First-principles data

compound; symmetry; system; method; remark; result
clean Cu(111) surface; -; "reaction Hf(OtBu)4 → Hf(OtBu)3* + OtBu* (Hf(OtBu)4 = tetrakis(tert-butoxo)hafnium) at a full inhibitor layer of butylphosphonic acid (bound by BuPO3H2 → PC4H10O3* + ½ H2; 5.4 per nm²), less one molecule per cell,, 1.48 nm² cell, gas at 10 Pa"; transition-state theory on optB88-vdW//r2SCAN+rVV10; "not checked against measurements; a surface atom is drawn up, over an unknown barrier; from a constrained structure, not a true saddle; the final products' energy is unknown; the inhibitors move aside, over an unknown barrier; the reference layer relaxed to a lower form; with estimated vibrations"; "log10 of the net turnover frequency in s⁻¹ at 150 °C, neglecting competing reactions -30.7; log10 of the net turnover frequency in s⁻¹ at 250 °C, neglecting competing reactions -25.7; log10 of the net turnover frequency in s⁻¹ at 350 °C, neglecting competing reactions -22.3"
Ti(OiPr)4 adsorbed on fluorinated α-Al2O3(0001), with 15.3 bridging F per nm²; -; coverage 0.73 per nm², intact; RPBE-D3//r2SCAN+rVV10; not checked against measurements; adsorbate binding energy Eb (more negative = stronger binding) -0.84 eV
amorphous Si3N4 with 4.3 NH2 and 4.3 NH per nm²; -; reaction N-H* + SiH2I2 → N-SiH2I* + HI, 1.16 nm² cell, gas at 10 Pa; transition-state theory on rev-vdW-DF2//r2SCAN+rVV10; "this method missed its lab check on sticking probabilities; its edge-sharing tetrahedra may be unusually reactive; one patch of a glass that a learned potential made; the adsorbed molecule has a nearly broken bond; the slab has a lower form"; "kB T² d ln k/dT for the reaction from the adsorbed state at 250 °C 0.40 eV; log10(k/s⁻¹) from the adsorbed state at 250 °C 7.9"
CH2N5⁻ binding to [Au(H2O)4]³⁺ in water (giving [Au(CH3N5)(OH)(H2O)2]²⁺ + H2O); -; ligand, in any protonation state: 5-aminotetrazolate; PBE0-D3(BJ)/SMD//B3LYP-D4 with 12 explicit outer waters; "the same calculation in ωB97M-V/SMD missed its lab check; the method's mean absolute error on like measurements is 2.2 log units"; log K for binding at 25 °C 16.8
α-cristobalite SiO2(101) with 4.9 single silanols per nm²; -; "reaction O-Si(SiCl3)Cl2* + NH3 → O-Si(SiCl3)Cl(NH2)* + HCl (co-reactant's ligand exchange; following O-H* + Si2Cl6 → O-Si(SiCl3)Cl2* + HCl; the grafted Si is bonded to one O of the surface; SiCl3 = trichlorosilyl), 1.63 nm² cell"; rev-vdW-DF2//r2SCAN+rVV10; not checked against measurements; "binding energy before reaction (negative if bound) -0.84 eV; overall reaction energy, from separated reactants to separated products 0.14 eV; ΔE_rxn from the separated reactants to the adsorbed products, prior to desorption -0.31 eV; energy of desorption of the gaseous product 0.44 eV"
a free-standing (10-10) film of 6 cation layers cut from wurtzite (P63mc) AlN; -; 2×1 cell, with 2 HCl taken up on each face per 31 Å² cell; r2SCAN+rVV10; not checked against measurements; "average bond distance of surface chlorine coordinated by 1 cation 2.11 Å; Bader charge averaged over surface Cl atoms with 1 cation–Cl bond -0.80 e; mean cation–N bond length for 4-coordinate N at the surface 1.89 Å; Bader partial charge averaged over surface nitrogen atoms bridging 4 cations -2.41 e; average M–NH bond length for surface NH coordinated to 3 cations 1.88 Å; average Bader charge per surface NH group with 3 cation neighbors -1.62 e"
amorphous In2O3; -; "In atom (bonded to 6 O; 2.62 Å from the defect) at interstitial H (charge +1; as a hydroxyl; nearest metals In at 2.6 Å, In at 2.6 Å, In at 2.8 Å, In at 2.8 Å and In at 3.5 Å)"; r²SCAN; "not checked against measurements; a learned potential made the glass; without the cell's charged background, about 0.2 eV higher per unit of positive charge; with the core hole its sign may differ"; "initial-state contribution to the In 1s binding energy shift from the average over In atoms in the defect-free film -0.04 eV; initial-state contribution to the In 1s binding energy shift, referenced to the same atom with no defect present 0.32 eV"
the gas-phase ion-pair formation e⁻ + Si(NMe2)(OEt) → Si(OEt)⁺ + NMe2⁻ + e⁻; -; -; r2SCAN-D4//ωB97X-D3(BJ); not checked against measurements; thermochemical reaction threshold ΔE(0 K) 9.56 eV
atomic O adsorbed on fluorinated rutile TiO2(110), with 5.2 terminal F and 5.2 bridging F per nm²; -; coverage 0.87 per nm²; ωB97M-V//r2SCAN+rVV10; "not checked against measurements; depends on the slab's thickness; the surface is metastable, as it has a lower form"; "adsorbate binding energy Eb (more negative = stronger binding) -1.06 eV; adsorption energy referenced to half a gas-phase O2 molecule 1.61 eV"
gas-phase dissociation GeMe3(NH2) → GeMe3 + NH2; -; -; r2SCAN-D4//ωB97X-D3(BJ); not checked against measurements; bond dissociation energy D_0 3.55 eV
magnesium monoxide; -; S substituting for O, in its lowest form at each charge; HSE; "the supercell may bias an open shell's anisotropy; not checked against measurements"; "lowest principal value of the defect elastic dipole, q = +1, Fermi energy at the valence-band maximum (expansion positive) 12.1 eV; intermediate principal value of the elastic dipole tensor (positive = expansive) for charge state +1, Fermi level at the VBM 17.0 eV; maximum eigenvalue of the elastic dipole tensor Pij for q = +1 and EF = E_VBM (positive = expansive) 21.5 eV"
PdCd; P4/mmm; r2SCAN structure; HSE06 + Boltzmann transport with a constant mean free path; "the same calculation in r2SCAN missed its lab check; the mean Hall coefficient's sign depends on the scattering that is assumed"; "low-field ordinary Hall constant at 295 K for a field applied along the a direction (positive if hole-like) -0.533 ×10⁻¹⁰ m³/C; 295 K low-field ordinary Hall coefficient (B along c, electrons negative, holes positive) 1.09 ×10⁻¹⁰ m³/C; directionally averaged low-field Hall coefficient R0 at T = 295 K 0.008 ×10⁻¹⁰ m³/C"